[RPBE] a Si dangling bond (backed by three Si) near the interface of SiO2 on Si0.75Ge0.25(001) strained to Si, 0.8 Å into the Si0.75Ge0.25 from interface 2, total charge 0, reaction: Si• + HCl → Si-Cl + H (remark: one path at one site in one model; the released atom ends up bonded, not free; not checked against measurements): relative energy of the initial state (zero: separated neutral dangling bond and HCl gas molecule) = 1.79 eV, saddle-point energy relative to the neutral dangling bond and HCl at infinite separation = 2.05 eV, final-state energy relative to the isolated neutral dangling bond and gas-phase HCl = 1.11 eV, reaction energy ΔEr with non-interacting reactants and non-interacting products = 1.78 eV
[r2SCAN+rVV10] Si dangling bond (backed by one Ge, one O and one Si) near the interface of HfO2/SiO2 on Si0.75Ge0.25(001) strained to Si, 0.6 Å into the Si0.75Ge0.25 from interface 1, the upper (001) face of Si0.75Ge0.25 against SiO2, total charge 0, reaction: Si• + HCl → Si-Cl + H (remark: one path at one site in one model; the molecule starts bonded to another atom; the released atom ends up bonded, not free; an end point may not be fully relaxed; not checked against measurements): relative energy of the initial state (zero: separated neutral dangling bond and HCl gas molecule) = -1.01 eV
[LC-ωPBE] Si dangling bond back-bonded to three O atoms near the interface of SiO2 on the polar (0001) and (000-1) faces of 4H-SiC, 4.6 Å into the amorphous SiO2 from interface 1, the Si face, (0001), of 4H-SiC against SiO2, total charge 0, reaction: Si• + HCl → Si-Cl + H (remark: one path at one site in one model; not checked against measurements): relative energy of the initial state (zero: separated neutral dangling bond and HCl gas molecule) = 0.26 eV, final-state energy relative to the isolated neutral dangling bond and gas-phase HCl = -0.04 eV, reaction energy ΔEr with non-interacting reactants and non-interacting products = -0.13 eV
[r2SCAN+rVV10] Si dangling-bond defect of the Si_2O≡Si type near the interface of Al2O3 on Si(001), 0.6 Å into the Si from interface 1, the upper (001) face of Si against Al2O3, total charge 0, reaction: Si• + HCl → Si-Cl + H (remark: one path at one site in one model; the released atom ends up bonded, not free; not checked against measurements): relative energy of the initial state (zero: separated neutral dangling bond and HCl gas molecule) = 0.73 eV, reaction energy ΔEr with non-interacting reactants and non-interacting products = 0.76 eV
[HSE06] dangling bond on a silicon atom with two nitrogen and one oxygen nearest neighbors, in the vicinity of the Si4O5N2/Si(001) interface, 1.9 Å into the amorphous Si4O5N2 from interface 1, total charge 0, reaction: Si• + HCl → Si-Cl + H (remark: one path at one site in one model; an end point may not be fully relaxed; not checked against measurements): relative energy of the initial state (zero: separated neutral dangling bond and HCl gas molecule) = -0.07 eV, saddle-point energy relative to the neutral dangling bond and HCl at infinite separation = 0.83 eV, final-state energy relative to the isolated neutral dangling bond and gas-phase HCl = 0.30 eV, reaction energy ΔEr with non-interacting reactants and non-interacting products = 0.20 eV
[RPBE] a Ge dangling bond (backed by three O) near the interface of GeO2 on Ge(001), 3.7 Å into the amorphous GeO2 from interface 2, total charge 0, reaction: Ge• + HCl → Ge-Cl + H (remark: one path at one site in one model; the released atom ends up bonded, not free; an end point may not be fully relaxed; the path dips below its start; not checked against measurements): relative energy of the initial state (zero: separated neutral dangling bond and HCl gas molecule) = 0.39 eV
[HSE06] SiO2 on (110)-oriented Si, Si dangling bond (backed by three Si, a centre of the Pb family) near the interface, 0.9 Å into the Si from interface 1, total charge 0, reaction: Si• + HCl → Si-Cl + H (remark: one path at one site in one model; the released atom ends up bonded, not free; not checked against measurements): relative energy of the initial state (zero: separated neutral dangling bond and HCl gas molecule) = 1.12 eV, saddle-point energy relative to the neutral dangling bond and HCl at infinite separation = 1.38 eV, final-state energy relative to the isolated neutral dangling bond and gas-phase HCl = 0.15 eV, reaction energy ΔEr with non-interacting reactants and non-interacting products = 0.83 eV
[r2SCAN+rVV10] Ga dangling bond back-bonded to three N atoms near the interface of SiO2 on the polar faces of GaN, 0.7 Å into the GaN from interface 1, the Ga face, (0001), of GaN against SiO2, total charge 0, reaction: among the atoms of Ga• + HCl, a step that breaks O-H and forms Ga-Cl (remark: one path at one site in one model; not checked against measurements): relative energy of the initial state (zero: separated neutral dangling bond and HCl gas molecule) = -0.68 eV, reaction energy ΔEr with non-interacting reactants and non-interacting products = 0.44 eV